When bilayer α-In2Se3 with oppositely polarized layers (tetrahedral sides inward) in AcBbA BcCaB registry (biaxially strained by +4%, stacking written from the bottom layer up, anion sites capitalized) is calculated with optB86b-vdW (remark: not checked against measurements), the out-of-plane potential difference (top minus bottom, in vacuum) is 19.4 mV, the interlayer shear frequency ω_S in the rigid-layer model is 13.7 cm^-1, the layer-breathing mode (LBM) frequency for rigid layers is 21.7 cm^-1 and the change in average atomic-site electrostatic potential from the bottom layer to the top layer is 18.1 mV. When an antiparallel bilayer of HfS2 in AbC AcB stacking (at +2% biaxial strain, sites lettered from the bottom, anions in capitals) is calculated with rev-vdW-DF2 (remark: not checked against measurements), the out-of-plane potential difference (top minus bottom, in vacuum) is 26.1 mV, the interlayer shear frequency ω_S in the rigid-layer model is 13.4 cm^-1, the layer-breathing mode (LBM) frequency for rigid layers is 31.0 cm^-1 and the change in average atomic-site electrostatic potential from the bottom layer to the top layer is 19.5 mV. When a bilayer of α-In2Se3-type In2S3 (fourfold side down) in AbBcA BcCaB stacking (sites lettered from the bottom, anions in capitals) is calculated with r²SCAN+rVV10 (remark: not checked against measurements; rough, as the gap is nearly or fully closed; a layer's own planes slip at some shifts, so it may keep its form only by symmetry), the out-of-plane potential difference (top minus bottom, in vacuum) is -3170.4 mV and the interlayer charge transfer (electrons moved from the lower to the upper layer) is -2.42 ×10¹² cm⁻². When a bilayer of WSSe (S-W-Se from the bottom) in AbA CaC stacking (site letters run upward through the stack, cations lowercase and anions uppercase) is calculated with optB86b-vdW (remark: not checked against measurements), the out-of-plane potential difference (top minus bottom, in vacuum) is 1427.1 mV, the interlayer shear frequency ω_S in the rigid-layer model is 14.6 cm^-1 and the layer-breathing mode (LBM) frequency for rigid layers is 26.8 cm^-1. When the polar AbA BcB configuration of parallel bilayer WS2 (biaxially strained by -2%, stacking written from the bottom layer up, anion sites capitalized) is calculated with HSE06-D3(BJ) on r²SCAN+rVV10 geometries (remark: not checked against measurements), the out-of-plane potential difference (top minus bottom, in vacuum) is -42.0 mV. When AbA/CaC/AbA/BcB-stacked 4-layer MoSe2 (site letters run upward through the stack, cations lowercase and anions uppercase) is calculated with HSE06-D3(BJ) on r²SCAN+rVV10 geometries (remark: not checked against measurements), the out-of-plane potential difference (top minus bottom, in vacuum) is -48.0 mV and the vertical 2D polarization (up is positive) is -0.425 pC/m. When an antiparallel bilayer of HfS2 on H-MoTe2 in AbA CbA stacking (bottom-up stacking notation, uppercase anions, strained into a commensurate 1×1 cell) is calculated with HSE06-D3(BJ) on r²SCAN+rVV10 geometries (remark: not checked against measurements), the out-of-plane potential difference (top minus bottom, in vacuum) is -86.6 mV. When Bernal-stacked bilayer BN in the parallel Ab Bc configuration (out-of-plane pressure of 2 GPa, stacking labeled bottom to top, anions in uppercase) is calculated with optB86b-vdW (remark: not checked against measurements), the out-of-plane potential difference (top minus bottom, in vacuum) is 199.0 mV, the interlayer shear frequency ω_S in the rigid-layer model is 44.6 cm^-1, the layer-breathing mode (LBM) frequency for rigid layers is 114.4 cm^-1 and the change in average atomic-site electrostatic potential from the bottom layer to the top layer is 193.0 mV.